{"compound": "dissociation of adsorbed CH3CH2I to adsorbed CH2CH2I and H on Ru(0001) with 2.5 preadsorbed acetylacetonate ligands per nm²", "system": "1.59 nm² cell, acac: acetylacetonate", "method": "RPBE//rev-vdW-DF2", "remark": "an adsorbed state may be short-lived; the barrier may be too high, as the path starts above the reactants' lowest state", "reverse activation barrier from the separately adsorbed products [eV]": 1.05}
{"compound": "decomposition of SiH2I2* to SiH2I* + I* on Co/Si-terminated CoSi(100) preloaded with 1.9 (Cp)/nm²", "system": "supercell area of 1.56 nm²", "method": "rev-vdW-DF2", "remark": "this method missed its lab check on clean surfaces' barriers; the barrier may be too high, as the path starts above the reactants' lowest state", "reverse activation barrier from the separately adsorbed products [eV]": 1.12, "energy of the transition state relative to the gas-phase reactant [eV]": -1.84}